{"formula": "ferroelectric orthorhombic (Pca2_1) Hf₀.₂₅Zr₀.₇₅O₂ with 1.56% uncompensated oxygen vacancies (per O site)", "case": "stress-free, one quasi-random Zr24Hf8O63 cell", "xc": "hybrid DFT (HSE06)", "remark": "not checked against measurements", "tr(ε^S)/3 (static, relative)": 23.7, "average high-frequency dielectric constant ε_∞": 4.80, "ε_11^S (static, a = long axis)": 20.4, "ε_b at fixed strain (static)": 25.5, "static dielectric constant along the polar c axis at fixed strain": 25.1}
{"formula": "AlB2-type BaGa₂", "sg": "P6/mmm, #191", "xc": "PBEsol + Boltzmann transport with electron-phonon scattering", "remark": "the same calculation in r2SCAN missed its lab check on Hall coefficients for a constant mean free path; so anisotropic that a polycrystal's value can lie far from the mean; the functionals disagree on the Hall coefficient's sign", "295 K ordinary Hall coeff. (low field, B along a, − for electrons, + for holes) [×10⁻¹⁰ m³/C]": -13.6, "R_H (ordinary, B → 0, B ∥ c, T = 295 K, negative if electron-like) [×10⁻¹⁰ m³/C]": 29.9, "295 K ordinary Hall coeff. (low field, avg. over directions, − for electrons, + for holes) [×10⁻¹⁰ m³/C]": 0.920}
{"formula": "low-cristobalite SiO₂(101) (single-silanol coverage: 4.9 nm⁻²)", "case": "band of the Si-O stretch of OH bonded to Si (mixed with the motion of the slab's own bonds; the higher in wavenumber of 2 such; one mode per cell) at the reacting site after the step O-H* + HfCp(NMe2)3 → O-Hf(C5H5)(NMe2)2* + HNMe2, 1.6 nm² cell", "xc": "DFT (PBEsol)", "remark": "such values missed their lab check in r2SCAN+rVV10; the product may have lower forms", "harmonic wavenumber [cm^-1]": 981}
{"formula": "Hf(NH2)I2 adsorbed on Hf/N-terminated HfN(100)", "xc": "RPBE//rev-vdW-DF2", "remark": "the same calculation in rev-vdW-DF2 missed its lab check", "formation energy w.r.t. Hf(s) + HI(g) + NH₃(g) + H₂(g) [eV]": -4.45}
{"formula": "fluorinated wurtzite ZnO(10-10), with 11.9 F per nm²", "case": "ligand transfer F* + HCl → Cl* + HF, which hands Cl to a top Zn atom (originally bonded to 4 F and 1 O), 1.34 nm² cell", "xc": "ωB97M-V//r2SCAN+rVV10", "remark": "not checked against measurements; includes a rearrangement after desorption; the surface is metastable, as it has a lower form", "desorption energy of the gaseous reaction product [eV]": -0.08}
{"formula": "amorphous indium gallium zinc oxide with an atomic ratio of In:Ga:Zn = 10:1:1", "case": "O atom (bonded to 2 In, 1 Ga and 1 Zn; 3.99 Å from the defect) at interstitial H (charge -1; as a hydroxyl; nearest metals In at 2.6 Å, In at 2.7 Å, In at 2.7 Å, In at 2.8 Å and In at 2.9 Å)", "xc": "HSE06 on r2SCAN geometries", "remark": "such values missed their lab check; a learned potential made the glass; it may ionize in a larger cell; metals trap two of the electrons, and in HSE06 such forms are almost never as stable as charge +1", "¹⁷O quadrupole coupling constant (C_Q) [MHz]": 3.78}
{"formula": "gaseous cyclopentadiene (CpH)", "case": "C atom (bonded to H and 2 C; C-C 1.35 to 1.46 Å; one of 2 alike), isolated molecule", "xc": "HSE06 ΔSCF on r2SCAN+rVV10 geometries", "C 1s binding energy (referenced to the vacuum level, calibrated to one measured line) [eV]": 290.38, "C 1s CLS relative to C coordinated to 4 H in an isolated CH₄ molecule [eV]": -0.46}
{"formula": "amorphous HfO₂ surface with an OH density of 6.7 nm⁻²", "case": "dichlorobis(cyclopentadienyl)hafnium adsorbed on a full inhibitor layer of bis(dimethylamino)dimethylsilane (bound by SiMe2(NMe2)2 + H* → SiC4H12N* + C2H7N; 1.7 per nm²), 1.19 nm² cell", "xc": "rev-vdW-DF2//r2SCAN+rVV10", "remark": "not checked against measurements; one patch of a glass that a learned potential made", "energy change on adsorption of the intact molecule (negative if bound) [eV]": -0.61}
{"formula": "capacitor at V = 0 (film: wurtzite Al₀.₆₇Sc₀.₃₃N (0001), both electrodes: TaN (111) with Ta termination)", "case": "8 cation planes thick, ordered alloy with zigzag chains of the rarer cation, rock-salt TaN strained to fit the film, abrupt single-domain model, at the interface that the polarization points away from", "xc": "r2SCAN+rVV10", "remark": "not checked against measurements; the electrode is strained by up to 5.4%", "area-normalised count of contacts from film nitrogen to electrode tantalum [per nm²]": 10.9, "minimum d(N–Ta) across the interface (film N, electrode Ta) [angstrom]": 2.03, "mean separation of film N and electrode Ta atoms in contact across the interface [angstrom]": 2.09, "area-normalised count of contacts from film aluminum to electrode tantalum [per nm²]": 21.7, "minimum d(Al–Ta) across the interface (film Al, electrode Ta) [angstrom]": 3.04, "mean separation of film Al and electrode Ta atoms in contact across the interface [angstrom]": 3.18}
{"formula": "w-Al₀.₇₅Sc₀.₂₅N with 6.25% Zr and 2.08% compensating vacancies on the cation sublattice", "case": "(0001) film at +1% biaxial strain, one quasi-random Al32Sc12Zr3N48 cell", "xc": "DFT (LDA)", "remark": "the same calculation in r2SCAN+rVV10 missed its lab check", "ε_xx^∞ (x ⊥ c)": 5.46, "ion-clamped dielectric constant parallel to c": 5.86}
{"formula": "the gas-phase reaction Ta(CH3)3Cl2 → Ta(CH2)(CH3)Cl2 + CH4", "xc": "r2SCAN+rVV10//PBE0-D3(BJ)", "remark": "the same calculation in ωB97M-V missed its lab check on main-group barriers", "enthalpy barrier at 298 K for one step [kJ/mol]": 151.8}
{"formula": "polar orthorhombic (Pca21) Hf0.5Zr0.5O2 with Zn on 3.12% of the cation sites and compensating vacancies on 1.56% of the O sites", "case": "(001) film at 0% biaxial strain, one quasi-random Zr16Hf15ZnO63 cell, single domain, axis 1 the long one and 3 along the polarization as counted from fluorite", "xc": "DFT (PBEsol)", "remark": "not checked against measurements", "piezoelectric stress constant e33 [C/m2]": -1.32, "piezoelectric stress constant e31 [C/m2]": -1.48, "piezoelectric stress constant e32 [C/m2]": -1.60, "piezoelectric stress constant e15 [C/m2]": -0.21, "piezoelectric stress constant e24 [C/m2]": 0.68}
{"formula": "amorphous In-Ga-Zn oxide (In:Ga:Zn = 1:2:1)", "case": "O atom (bonded to 1 In and 2 Ga at 1.86 to 2.22 Å), defect-free, quenched sample 2", "xc": "r2SCAN with semicore states", "remark": "such values missed their lab check; a learned potential made the glass", "¹⁷O quadrupole coupling constant (C_Q) [MHz]": 4.84}
{"formula": "dipolar dissociation (DD) channel e⁻ + GeH₂I → H⁻ + [GeHI]⁺ + e⁻ (gas phase)", "xc": "PBE0-D3(BJ)//ωB97X-D3(BJ)", "remark": "not checked against measurements", "minimum energy thermochemically required for the reaction at 0 K [eV]": 10.18}
{"formula": "TaSi₂", "sg": "P6₂22, #180", "case": "Niᵢ defect", "xc": "DFT (r2SCAN)", "remark": "not checked against measurements", "solution energy of Ni relative to bulk Ni [eV]": 1.08}
{"formula": "Si₃N₄ in the amorphous state", "case": "one N2 molecule, at one cell's lowest site, centred 2.16 Å from the nearest atom of the undisturbed glass, closest contact N to N 2.33 Å", "xc": "rev-vdW-DF2 on r2SCAN+rVV10 geometries", "remark": "not checked against measurements; a learned potential made the glass; for the intact gas, which may also react with the glass", "E_sol (vs. free gas, < 0 if bound) [eV]": 2.41}